Formula & Symmetry & System & Functional & Remark & Binding energy of interstitial carbon to the vacancy excluding ZPE (positive for attraction) [eV] & C–vacancy binding energy (relative to interstitial C, positive for attraction, with r2SCAN ZPE correction) [eV] \\
\hline
Ni2Al3 & P-3m1 & C trapped at a vacancy of Al, the lowest of the inequivalent Al sites, C next to 4 Ni and 1 Al & PBEsol on rescaled r2SCAN geometries & not checked against measurements & 1.70 & 1.76 \\